Computed values

[revPBE0] orthorhombic ordered SnSe0.5Te0.5 [Pmc21, no. 26]: theoretical E_g = 1.60 eV
[HSE06] triclinic Ba2Se3 [P-1, no. 2], (0 0 1) surface plane, 13.0 Å film: theoretical E_g = 2.73 eV
[PBEsol] tetragonal GaRu2W [P4/mmm, no. 123], (1 1 0) surface plane, 4.2 Å film: theoretical E_g = 0.00 eV
[vdW-DF-C09] rhombohedral Cr3N2 [R-3c, no. 167], (0001) surface plane, 9.4 Å film: theoretical E_g = 0.00 eV
[r²SCAN+D3(BJ)-ATM+SOC] tetragonal platinum monoboride [I4/mmm, no. 139], (1 0 0) surface plane, 7.6 Å film: theoretical E_g = 0.00 eV
[r²SCANh] monoclinic Bi3As5Se12 [Pm, no. 6]: theoretical E_g = 1.12 eV
[HSEsol] cubic BiNiLa [F-43m, no. 216], (1 1 0) surface plane, 4.7 Å film: theoretical E_g = 1.04 eV
[HSE06] hexagonal Zn2IrGe [P63/mmc, no. 194], (0001) surface plane, 16.4 Å film: theoretical E_g = 0.00 eV
[HSEsol] beta-TaNO, (1 0 0) surface plane, 14.7 Å film: theoretical E_g = 2.66 eV [experiment: bulk TaNO (P21/c): band gap = 2.5 eV]
[rev-vdW-DF2] triclinic ordered InSe0.75S0.25 [P1, no. 1]: theoretical E_g = 0.66 eV
[WC] cubic BiAg3O4 [P-43n, no. 218]: theoretical E_g = 0.00 eV
[PBEsol] Lu4SnGe3O14 [R-3m]: theoretical E_g = 3.04 eV
[r2SCAN] trigonal Ag2SrS2 [P-3m1, no. 164], (0001) surface plane, 20.7 Å film: theoretical E_g = 1.09 eV
[WC] hexagonal RuTaGe [P-6m2, no. 187], (11-20) surface plane, 10.6 Å film: theoretical E_g = 0.00 eV
[HISS] MnAl [P4/mmm], (101) surface, 8.5 Å film: theoretical E_g = 0.00 eV
[HSE06] tetragonal PtV2Si2 [P4/mbm, no. 127]: theoretical E_g = 0.00 eV